AlF2I* → AlFI* + F* on the Al-terminated Al3Ti(110) surface; harmonic transition-state theory on r²SCAN+rVV10//rev-vdW-DF2 (remark: the same calculation in rev-vdW-DF2 missed its lab check on barriers); log10 k_fwd (s⁻¹) at 200 °C 5.4; log10 k_fwd (s⁻¹) at 300 °C 6.7; log10 k_fwd (s⁻¹) at 400 °C 7.7; log10 of the site-normalized backward rate constant in s⁻¹ at unit coverages, 300 °C 11.0; log10 of the reactive sticking coefficient at 300 °C 0.0
a-SiO2, reaction Si-O + HBr → Si-Br + H-O of one molecule with one Si-O bond, single reaction site picked for a low TS: breaking bond 1.64 Å, first shell of attacked Si 4 O, first shell of leaving O 2 Si, angle at leaving atom 128°; r²SCAN+rVV10 (remark: not checked against measurements; a learned potential made the glass); pre-reaction complex (PRC) formation energy from the free gas molecule and the empty glass host -0.34 eV
the gas-phase dissociative ionization e⁻ + RuMeF → RuF⁺ + CH3 + 2 e⁻; CCSD(T)//ωB97X-D3(BJ) (remark: not checked against measurements); E_th (thermochemical, 0 K) 10.79 eV
interstitial O in amorphous In-Ga-Zn oxide (In:Ga:Zn = 5:1:6), at a site where it rests at charge 0 as a peroxide ion, with O bonded to In at 2.24 Å, In at 2.31 Å, Zn at 2.42 Å, and O bonded to In at 2.20 Å, In at 2.31 Å, In at 2.35 Å; HSE06 (remark: a learned potential made the glass; not checked against measurements, and a related check on crystals missed; a single hole may be bound too weakly; one site in one model); effective Hubbard correlation energy U of the defect -1.23 eV
aqueous-phase deprotonation reaction NH4⁺ → NH3 + H⁺; LC-ωPBE-D3(BJ)/SMD//B3LYP-D4 with no outer waters and a literature proton hydration energy (remark: the same calculation in ωB97M-V/SMD missed its lab check; the method's mean absolute error on like measurements is 3.8 log units); pK_a at 25 °C 9.1
near-interface Si dangling bond (back bonds: 2 Si, 1 O) in a HfO2/SiO2/Si(001) stack, 0.6 Å into the Si from interface 1, the upper (001) face of Si against SiO2, total charge 0, reaction: Si• + H2 → Si-H + H; r²SCAN+rVV10 + transition-state theory with a kT/h prefactor (remark: one path at one site in one model; the released atom ends up bonded, not free; the same calculation in HSE06 missed its lab check); log₁₀ of the forward reaction rate (s⁻¹) including zero-point energy at 125 °C -0.1; log₁₀ of the forward reaction rate (s⁻¹) including zero-point energy at 400 °C 5.4; base-10 logarithm of the reverse rate constant (s⁻¹) including zero-point energy at 125 °C 6.0; base-10 logarithm of the reverse rate constant (s⁻¹) including zero-point energy at 400 °C 9.1
Zr3O (R-3c), r2SCAN-optimized geometry; r²SCAN + Boltzmann transport with a constant mean free path (remark: not checked against measurements); [ρ(B) − ρ(0)]/ρ(0) (orbital, B ⊥ J, mean of three axes, Bλ = 100 T nm) 2.7 %; [ρ(B) − ρ(0)]/ρ(0) (orbital, B ⊥ J, mean of three axes, Bλ = 1000 T nm) 71 %; ordinary (orbital) longitudinal magnetoresistance averaged over three axes at a field–mean-free-path product of 100 T nm 1.0 %; ordinary (orbital) longitudinal magnetoresistance averaged over three axes at a field–mean-free-path product of 1000 T nm 14 %
clean Si(111)-2×2 with adatoms, band of the bend of SiH bonded to three Si (2 modes per cell) at the reacting site after the step GeH4(g) → GeH3* + H* (at an adatom and the nearest rest atom (bare Si and bare Si)), slab model with a cell area of 1.5 nm²; PBEsol (remark: not checked against measurements; the product may have lower forms); infrared intensity I_⊥ (per cell, field perpendicular to the surface plane) 0.0 km/mol
polar o-HfO2 co-doped on the cation sublattice with La (6.25%) and Mo (3.12%), zero external stress, random alloy modelled by one Hf29La2MoO64 SQS; r2SCAN (remark: not checked against measurements); lattice parameter a 5.286 Å; b 5.075 Å; unit-cell edge c 5.098 Å
the gas-phase reaction RuCp(allyl)(CO) + H2 → Ru(allyl)H(CO) + CpH; ωB97M-V//PBE0-D3(BJ) (remark: not checked against measurements; the saddle lies below the separated products; oxidative addition wasn't searched); enthalpy of activation at 298 K (one step, relative to separated reactants) 206.0 kJ/mol; one-step Gibbs activation energy at 298 K and 1 bar with respect to the free reactants 238 kJ/mol; one-step Gibbs activation energy at 500 K and 1 bar with respect to the free reactants 260 kJ/mol; one-step Gibbs activation energy at 700 K and 1 bar with respect to the free reactants 283 kJ/mol
amorphous SiOCN with 11% H (modelled as Si40O40N18C10H14), one triplet O2 molecule, at one cell's bottleneck, in a ring of 10 Si, 4 C and 6 O atoms, centred 1.34 Å from the nearest atom of the undisturbed glass, closest contact O to H 2.14 Å; r²SCAN on r²SCAN+rVV10 geometries (remark: not checked against measurements; the glass is a bond-switching model; the search can miss sites where the gas takes an electron or reacts; the barrier is only a lower bound for its path); permeation activation energy E_P (maximum along the most favorable pathway through the glass, measured from the free gas) 0.72 eV; diffusion barrier (highest point on the lowest-barrier path through the glass, relative to the lowest-energy site) 0.84 eV
elementary step Al(CH3)2Cl* + ScI3* → Al(CH3)2ClI* + ScI2* on Al/Sc-terminated Al3Sc(111); rev-vdW-DF2 (remark: this method puts whole depositions too far uphill); reaction energy with each species adsorbed separately 1.04 eV
monoclinic HfO2 (P21/c), Os on Hf's site, net spin 2 μB at charge 0 and 1 μB at charge -1; HSE06 (remark: the host also self-traps holes; such barriers missed their lab check, and real ones can be far lower); activation barrier for capture of a hole at charge -1, Marcus model 2.18 eV
gas-phase reaction Zr(OtBu)4 → Zr(OH)(OtBu)3 + Me2C=CH2; r²SCAN-D4//PBE0-D3(BJ) (remark: not checked against measurements); single-step barrier height in enthalpy at 298 K 226.4 kJ/mol
gaseous (tert-butylimido)tris(ethylmethylamido)tantalum (Ta(NtBu)(NEtMe)3), C atom (bonded to 2 H, N and C; one of 3 alike), isolated-molecule calculation; r²SCAN ΔSCF on r²SCAN+rVV10 geometries (remark: its lab check passed, but lacked some of these elements); vacuum-referenced C 1s core-level binding energy calibrated against one experimental peak 290.81 eV; C 1s binding energy shift relative to C bonded to 4 H in gas-phase CH4 -0.03 eV; initial-state component of the C 1s binding energy shift with respect to C coordinated by 4 H atoms in gaseous CH4 1.13 eV; electronic relaxation part of the carbon 1s XPS shift, referenced to C attached to 4 H in CH4 vapour -1.16 eV
diffusion of the Si self-interstitial along the (112)[1-10] symmetric tilt grain boundary in C11b MoSi2; RPBE (remark: not checked against measurements); defect segregation energy, E_seg, from the MoSi2 bulk to the boundary (negative for attraction) -4.27 eV
amorphous indium gallium zinc oxide with an atomic ratio of In:Ga:Zn = 1:3:2, O atom (bonded to 3 Ga and 1 Zn; to 2 Ga and 1 Zn without the defect; 2.51 Å from the defect) at an O vacancy holding two H (charge 0; as two H on metals; the missing O was bonded to 2 Ga and 1 Zn; nearest metals Ga at 1.9 Å, Ga at 2.0 Å, Zn at 2.2 Å, Ga at 3.1 Å and Ga at 3.2 Å); r2SCAN (remark: such values missed their lab check; a learned potential made the glass); electric quadrupole coupling constant C_Q of the O-17 nucleus -4.29 MHz; electric field gradient asymmetry parameter 0.64
polar o-phase (Pca21) ZrO2 (101) film with 6 layers of metal ions and vacuum on both sides, polar c axis, bare surfaces; LDA on r²SCAN+rVV10 geometries (remark: not checked against measurements; includes the effect of the field from its faces' net charge; it may have no barrier to the lower form; only metastable); surface excess energy per unit area relative to the parent crystal, averaged over both sides 1.921 J/m^2; relative energy ΔE referenced to monoclinic P21/c bulk 781.0 meV per cation
amorphous In-Ga oxide (In:Ga = 3:1), In atom (bonded to 6 O; 2.76 Å from the defect) at an O vacancy holding two H (charge 0; as two H on metals; the missing O was bonded to 1 In and 2 Ga; nearest metals Ga at 1.9 Å, Ga at 2.0 Å, In at 2.3 Å, In at 3.2 Å and Ga at 3.2 Å); r2SCAN (remark: such values missed their lab check, which had only other elements; a learned potential made the glass); C_Q(¹¹⁵In) -202 MHz; electric field gradient asymmetry parameter 0.48
loss of one H atom from adsorbed CH3CH(CH3)CH(CH3)CH3 to the Ru(0001) surface, leaving CH3CH(CH3)C(CH3)CH3* and H*; RPBE//rev-vdW-DF2; E_TS − E(gas-phase reactant) 1.82 eV
ordered In0.125Al0.875N (Cm), La(Al) center, ordered alloy, Wyckoff position 2a, coordinated by 4 N at an average distance of 1.91 Å; HSE06; maximum stable charge state, q_max 1 e; lowest charge state that is stable 0.00 e
Ge + Nb system (two neutral atoms in free space), lowest state found, E(AB) − E(A) − E(B); scalar-relativistic ωB97M-V (remark: not checked against measurements); E_int at R = 0.7 Å 615.3 eV; E_int at R = 0.8 Å 369.3 eV; E_int at R = 0.9 Å 232.7 eV; E_int at R = 1 Å 150.0 eV; E_int at R = 1.1 Å 97.30 eV; E_int at R = 1.2 Å 63.10 eV
α-Al2O3 (R-3c), C on Al's site next to N on O's site, charge -2, atom: N with 1 C at 1.22 Å and 3 Al at 1.91 to 2.10 Å, part of the defect; HSE06 ΔSCF on r²SCAN geometries (remark: such values missed their lab check); N 1s BE shift referenced to the nitrogen-on-oxygen defect with charge -1 2.92 eV
amorphous In-Ga-Zn oxide (In:Ga:Zn = 4:1:1), In atom (bonded to 5 O and 1 H; to 6 O without the defect; 2.32 Å from the defect) at interstitial H (charge -1; as H on metal; nearest metals Zn at 1.7 Å, In at 2.3 Å, In at 2.4 Å, In at 2.5 Å and In at 3.0 Å); r2SCAN (remark: not checked against measurements; a learned potential made the glass; usually not the lowest form at this charge; includes a lasting rearrangement of the glass; without the cell's charged background, about 0.2 eV higher per unit of positive charge; with the core hole its sign may differ); In 1s binding energy shift without final-state effects, relative to the In average in the defect-free film 0.36 eV; initial-state In 1s core-level shift (CLS) from the same atom's binding energy in the pristine structure 0.45 eV
gas-phase dissociation SiMe3F → SiMe2F + CH3; r²SCAN-D4//ωB97X-D3(BJ) (remark: not checked against measurements); bond dissociation energy at 0 K 3.74 eV
trinickel silicide (Pm-3m), O bound to the Si vacancy; r²SCAN+rVV10 on rescaled r²SCAN geometries (remark: not checked against measurements); log₁₀(N_vac/N_host) for a trapped O fraction of 0.5 at T = 100 °C -21.7; log₁₀(N_vac/N_host) for a trapped O fraction of 0.5 at T = 400 °C -12.5; log₁₀(N_vac/N_host) for a trapped O fraction of 0.5 at T = 800 °C -8.3
gas-phase dissociation AlMe(OH) → Al(OH) + CH3; CCSD(T)//ωB97X-D3(BJ) (remark: not checked against measurements); bond dissociation energy at 0 K 1.36 eV
antipolar orthorhombic (Pbca) HfO2 with Ca on 3.12% of the cation sites and compensating vacancies on 1.56% of the O sites, clamped to the polar phase's (001) plane at -1% biaxial strain, in its own lowest orientation, one quasi-random Hf31CaO63 cell; HSE06 on r²SCAN+rVV10 geometries (remark: not checked against measurements); calculated energy gap (counting any defect levels) 5.4 eV
germanium (Fd-3m), substitutional S on the Ge site at the (111) intrinsic stacking fault, q = 0, with respect to the same defect in the bulk; r²SCAN (VASP) (remark: not checked against measurements; the reference site may not be converged; a lower structure may be missing); site energy ΔE in a hexagonal (ABA) stacking environment, 0.4 Å from the central plane of the planar defect -0.278 eV; site energy ΔE in a hexagonal (ABA) stacking environment, 2.9 Å from the central plane of the planar defect -0.212 eV; relative energy of the site with local cubic stacking at a distance of 3.7 Å from the middle of the fault -0.165 eV; relative energy of the site with local cubic stacking at a distance of 10.3 Å from the middle of the fault -0.049 eV
clean (110) surface of molybdenum, surface Mo atom (bonded to 10 Mo, and to C of the adsorbate; level with the adsorbate-free surface's top heavy atom; one of 3 alike) beside the adsorbed product of the step ZnEt* → Zn* + Et* (earlier: ZnEt2 dissociates at its bond to Et), surface coverage 0.89 nm⁻²; RPBE ΔSCF on r²SCAN+rVV10 geometries (remark: its lab check passed, but had no case like this; the product may have lower forms); binding energy E_b of the molybdenum 3d5/2 level with respect to the Fermi energy after calibration to one experimental line 227.73 eV; Mo 3d5/2 core-level shift with respect to the substrate line -0.17 eV
one W atom filling a single Mo vacancy 0.6 Å beneath the Si-terminated (110) facet of Mo3Si; BEEF-vdW on rescaled rev-vdW-DF2 geometries (remark: the same calculation in rev-vdW-DF2 missed its lab check on pure metals); formation energy of substitutional W on the Mo site (referenced to the elemental solids) 0.41 eV; E_seg (vs. equivalent site 4.1 Å deep, negative when this site is preferred) 0.05 eV
AlN(10-10) passivated with NH2 on Al and H on N, one on each top-layer atom, reaction N-H* + N-AlMeCl* → (N)2AlCl* + CH4 (later ligand exchange; following N-H* + AlMe2Cl → N-AlMeCl* + CH4; the grafted Al is bonded to one N and one NH2 of the surface), 0.93 nm² simulation cell; r²SCAN+rVV10 (remark: may be largely strain); zero-point energy correction to the reaction energy to the separated products -0.06 eV